First-principles data

At the r²SCAN level, an In atom (bonded to 5 O; 2.97 Å from the defect) at an O vacancy holding one H (charge -1; as H on metal; the missing O was bonded to 3 In and 1 Ga; nearest metals Ga at 2.0 Å, In at 2.2 Å, In at 2.3 Å, In at 2.7 Å and In at 3.0 Å) in low-density a-InGaZnO₄ model with ρ = 5.53 g·cm⁻³ (remark: not checked against measurements; a learned potential made the glass; metals trap two of the electrons, and in HSE06 such forms are almost never as stable as charge +1; without the cell's charged background, about 0.2 eV higher per unit of positive charge; with the core hole its sign may differ) shows an initial-state In 1s core-level shift (CLS) from the mean In binding energy in the defect-free film of -0.20 eV and an In 1s binding energy shift in the initial-state approximation, relative to the same atom without the defect of 0.08 eV.